Calculated properties

With SevenNet-0 (machine-learned potential), we obtain for AgBi3O4Br2 in Amm2, orthorhombic a lowest optical phonon at the zone centre (negative if imaginary) of 26.96 cm⁻¹.
With DFT-LDA, we obtain for a neutral native Pd interstitial (Pd_i) in Pd-Ag compound PdAg15 in P-6m2, hexagonal (32-atom cell) a density of states within about 0.4 eV of the Fermi level of 0.294 states/eV per atom.
Calculations on the strontium calcium zinc nitride SrCa2ZnN in P4/mmm, tetragonal with r2SCAN+SOC yield a density of states within about 0.4 eV of the Fermi level of 0.649 states/eV per atom.
With SOGGA, we obtain for the (11-20) facet of CuGePS in R3m, rhombohedral (9.3 Å film) (remark: doubtful: it includes the strain energy of another functional's geometry) a surface energy of 0.70 J/m².
With DFT-LDA, we obtain for the (110) facet of Ba2CdAsBi in Cmc2_1, orthorhombic (4.6 Å film) an ionization energy of 2.55 eV.
With r²SCAN, we obtain for a sheet of GaAl3N3Sb in P3m1 (2 layers) (remark: doubtful: the differences between the cells may be largely numerical noise or rounding) a work function of 4.67 eV.
Calculations on Co8NiB2Si4 in I-42m with GGA-PBEsol yield a lattice constant a of 8.477 Å and a lattice constant c of 4.102 Å.
Calculations on a neutral Ca-site vacancy (V_Ca) in calcium nickel zinc phosphide Ca2Ni4ZnP3 in P-4m2, tetragonal (30-atom cell, from the pure elements) with GGA-PBEsol yield a formation energy of 3.45 eV.
Calculations on the (001) surface of Ti3CN2 in P4/nmm (12.7 Å film) with r²SCAN yield a density of states within about 0.2 eV of the Fermi level of 0.340 states/eV per atom.
With PET-OMAD-S (machine-learned potential), we obtain for SnGe4SSe4 in R3m a volume of 22.3 Å³ per atom.
Calculations on ordered Mg0.5Hg0.5S in Pna2_1, orthorhombic with HSE yield a calculated band gap of 2.36 eV.
Calculations on YC3O6H3 in R3m with HISS yield a calculated widest gap near the Fermi level of 6.823 eV and a calculated gap between filled and empty levels of 6.823 eV.
Calculations on the (100) facet of yttrium scandium antimonide YScSb in P4/nmm, tetragonal (10.7 Å film) with DFT-LDA yield a work function of 3.69 eV.
Calculations on a Sn atom occupying a Ga lattice site (Sn_Ga) in Sc-Ir-Ga compound Sc2Ir3Ga in P-3m1, trigonal (1 in 6) with PET-OMat-S (machine-learned potential) yield a substitution energy of 0.54 eV.
With BLYP, we obtain for the (001) facet of calcium tungsten oxide Ca2WO5 in C2, monoclinic (5.4 Å film) (remark: doubtful: it includes the strain energy of another functional's geometry) a surface energy of 0.64 J/m².
With r2SCAN+rVV10, we obtain for the Nb-Mn-Ru compound NbMn8Ru3 in P3m1, trigonal a density of states within about 0.4 eV of the Fermi level of 1.052 states/eV per atom.
With GGA-PBEsol, we obtain for a neutral In-site vacancy (V_In) (next to 3 As and 1 Sb) in In2Ga5As5Sb2 in Cm, monoclinic (42-atom cell, from the pure elements) a formation energy of 2.47 eV.
Calculations on the (010) surface of HfPtSi2 in Pmn21 (5.7 Å film) with r2SCAN+rVV10 (remark: doubtful) yield a density of states within about 0.2 eV of the Fermi level of 0.352 states/eV per atom.
With r²SCAN, we obtain for a neutral Sr-site vacancy (V_Sr) in cesium strontium cadmium chloride Cs2SrCdCl6 in Fm-3m, cubic (40-atom cell) a net spin moment of the cell of 2 μB and a largest spin moment on one atom of 0.188 μB.
With GGA-PBEsol, we obtain for the cesium osmium chloride Cs2OsCl6 in Fm-3m, cubic a lowest optical phonon at the zone centre (negative if imaginary) of 50.14 cm⁻¹.
With PET-OMat-S (machine-learned potential), we obtain for ordered Pt5In2.5Ga0.5 in P2/m, monoclinic a bulk modulus of 164 GPa.
Calculations on the (11-20) facet of molybdenum gallium carbide Mo2GaC in R3m, rhombohedral (7.5 Å film) with GGA-PBEsol yield a work function of 4.11 eV.
With HSE12s, we obtain for the (11-20) facet of Co-Pd-Ni compound Co2Pd2Ni in R3m, rhombohedral (7.8 Å film) (remark: doubtful: the run may have ended in a false, metastable or unconverged electronic or spin state) a density of states within about 0.2 eV of the Fermi level of 0.256 states/eV per atom, a spin polarisation near the Fermi level of 0.11 % and a largest spin moment on one atom of 2.463 μB.
Calculations on the La-Pt-Au-Pb compound La4Pt2AuPb in Pmm2, orthorhombic with PET-OMAD-S (machine-learned potential) yield an energy of mixing from La4Au3Pb and La4Pt3Pb in the Pmm2 structure of 9.641 meV/atom.